Calculated properties

α-Al<sub>2</sub>O<sub>3</sub>(0001) hydroxylated to 15.3 bridging OH/nm², reaction O-H* + Sn(iPr)(NMe2)3 → O-Sn(iPr)(NMe2)2* + HNMe2 (first ligand exchange), 1.37 nm² surface cell
functional: rev-vdW-DF2//r2SCAN+rVV10
remark: not checked against measurements; includes a rearrangement after desorption
desorption energy of the gaseous product: -0.52 eV

otherwise bare InN(10-10), reaction Al(CH3)2* + H* → AlCH3* + CH4(g) (elimination from an adsorbed fragment; the group's CH3 leaves with the other site's H) at two bonded surface atoms (In-H and N-Al(CH3)2), surface cell area 1.61 nm²
functional: RPBE//r2SCAN+rVV10
remark: not checked against measurements; the surface rearranged as it relaxed
desorption energy of the gaseous product: -0.16 eV

(101) α-cristobalite SiO<sub>2</sub> bearing 4.9 OCH<sub>3</sub> groups per nm², etch step (*O)3Si(OCH3) + HF(g) + HF(g) → (*O)2SiF(OCH3) + *OH + HF(g) (HF breaking the Si-O back bond, with a second HF as the proton's relay), 1.63 nm² supercell
functional: rev-vdW-DF2//r2SCAN+rVV10
remark: not checked against measurements; a better way to the gas may need less
desorption energy of the gaseous product: 0.38 eV

a-Si<sub>3</sub>N<sub>4</sub> with 4.3 NH<sub>2</sub>/nm² and 4.3 NH/nm², etch step (*N)2SiF2 + HF(g) + HF(g) → (*N)SiF3 + *NH + HF(g) (HF breaking the Si-N back bond, with a second HF as the proton's relay; once the site has reacted with 1 HF), at the silicon atom that originally has 1.59 and 1.60 Å Si-F bonds and 1.71 and 1.73 Å Si-N bonds, losing the 1.71 Å bond, 1.16 nm² per cell
functional: HSE06-D3(BJ)//r2SCAN+rVV10
remark: not checked against measurements; a better way to the gas may need less; its edge-sharing tetrahedra may be unusually reactive; one patch of a glass that a learned potential made; one site of one small amorphous model; the surface is metastable, as it has a lower form
desorption energy of the gaseous product: 0.42 eV

slab of Si(110) whose top-layer atoms are each capped with one H, etch step (*Si)(*SiH)2Si• + SF4(g) → (*Si)(*SiH)2SiF + SF3(g) (the dangling bond taking F from SF4), 1.25 nm² supercell
functional: HSE06-D3(BJ)//r2SCAN+rVV10 with a CCSD(T) cluster correction
remark: not checked against measurements; a structure isn't fully relaxed; its electronic state is in doubt
desorption energy of the gaseous product: 0.19 eV

hydroxylated β-Ga<sub>2</sub>O<sub>3</sub>(010) with a terminal-OH coverage of 5.8 per nm² and a bridging-OH coverage of 5.8 per nm², reaction O-Sn(NMe2)3* + H2O → O-Sn(NMe2)2(OH)* + HNMe2 (co-reactant's ligand exchange; following O-H* + Sn(NMe2)4 → O-Sn(NMe2)3* + HNMe2; the grafted Sn is bonded to one O and one OH of the surface), surface cell area 1.37 nm²
functional: RPBE//r2SCAN+rVV10
remark: not checked against measurements; includes a rearrangement after desorption; the reference surface relaxed to a lower form
desorption energy of the gaseous product: -1.26 eV

Ge(111), with one H on each top Ge atom, etch step (*Ge)GeBr3 + Br(g) → *Ge• + GeBr4(g) (Br• breaking the last Ge-Ge back bond; once the site has reacted with 2 HBr), 1.25 nm² cell
functional: RPBE//r2SCAN+rVV10
remark: not checked against measurements; its electronic state is in doubt
desorption energy of the gaseous product: -0.32 eV

AlN(0001), with OH on three in four of the top Al atoms and H2O on the rest, etch step *Al + *OH + HCl(g) → *Al-Cl + H2O(g) (HCl turning OH into H2O), 1.00 nm² cell
functional: rev-vdW-DF2//r2SCAN+rVV10
remark: not checked against measurements; includes a rearrangement after desorption; other bonds change too; the polar slab has an unscreened field; the surface is metastable, as it has a lower form
desorption energy of the gaseous product: 0.18 eV